DFT results

Y2CoGa8 (space group P4/mmm)
functional: r2SCAN meta-GGA
Y root mean square displacement (1D RMSD) at 298 K: 0.070 angstrom
Co root mean square displacement (1D RMSD) at 298 K: 0.072 angstrom
Ga root mean square displacement (1D RMSD) at 298 K: 0.101 angstrom

LiOsF6 (space group #148)
functional: r2SCAN meta-GGA
Li root mean square displacement (1D RMSD) at 298 K: 0.142 angstrom
Os root mean square displacement (1D RMSD) at 298 K: 0.106 angstrom
F root mean square displacement (1D RMSD) at 298 K: 0.139 angstrom

Mn3Pd5 (space group #65)
functional: r2SCAN meta-GGA
Mn root mean square displacement (1D RMSD) at 298 K: 0.080 angstrom
Pd root mean square displacement (1D RMSD) at 298 K: 0.075 angstrom

AgMnCr4Se8 (space group #216)
functional: r2SCAN meta-GGA
Ag root mean square displacement (1D RMSD) at 298 K: 0.115 angstrom
Mn root mean square displacement (1D RMSD) at 298 K: 0.100 angstrom
Cr root mean square displacement (1D RMSD) at 298 K: 0.094 angstrom
Se root mean square displacement (1D RMSD) at 298 K: 0.095 angstrom

YIn(PO4)2 (space group #119)
functional: r2SCAN meta-GGA
Y root mean square displacement (1D RMSD) at 298 K: 0.061 angstrom
In root mean square displacement (1D RMSD) at 298 K: 0.068 angstrom
P root mean square displacement (1D RMSD) at 298 K: 0.062 angstrom
O root mean square displacement (1D RMSD) at 298 K: 0.085 angstrom

La3CuGeS7 (space group #173)
functional: r2SCAN meta-GGA
La root mean square displacement (1D RMSD) at 298 K: 0.087 angstrom
Cu root mean square displacement (1D RMSD) at 298 K: 0.111 angstrom
Ge root mean square displacement (1D RMSD) at 298 K: 0.085 angstrom
S root mean square displacement (1D RMSD) at 298 K: 0.093 angstrom

L10 MnPd (space group #123)
functional: r2SCAN meta-GGA
Mn root mean square displacement (1D RMSD) at 298 K: 0.075 angstrom
Pd root mean square displacement (1D RMSD) at 298 K: 0.071 angstrom

half-Heusler MnPtSn
functional: r2SCAN meta-GGA
Mn root mean square displacement (1D RMSD) at 298 K: 0.091 angstrom
Pt root mean square displacement (1D RMSD) at 298 K: 0.082 angstrom
Sn root mean square displacement (1D RMSD) at 298 K: 0.084 angstrom

zirconium titanate (ZrTiO4) (space group #13)
functional: r2SCAN meta-GGA
Zr root mean square displacement (1D RMSD) at 298 K: 0.058 angstrom
Ti root mean square displacement (1D RMSD) at 298 K: 0.058 angstrom
O root mean square displacement (1D RMSD) at 298 K: 0.072 angstrom

MnGe2Se4 (space group #166)
functional: r2SCAN+rVV10
Mn root mean square displacement (1D RMSD) at 298 K: 0.097 angstrom
Ge root mean square displacement (1D RMSD) at 298 K: 0.115 angstrom
Se root mean square displacement (1D RMSD) at 298 K: 0.105 angstrom

half-Heusler CaAuBi
functional: r2SCAN+rVV10
Ca root mean square displacement (1D RMSD) at 298 K: 0.105 angstrom
Au root mean square displacement (1D RMSD) at 298 K: 0.111 angstrom
Bi root mean square displacement (1D RMSD) at 298 K: 0.089 angstrom

Ca2CoZrO6 (space group #14)
functional: r2SCAN+U
Ca root mean square displacement (1D RMSD) at 298 K: 0.082 angstrom
Co root mean square displacement (1D RMSD) at 298 K: 0.051 angstrom
Zr root mean square displacement (1D RMSD) at 298 K: 0.057 angstrom
O root mean square displacement (1D RMSD) at 298 K: 0.079 angstrom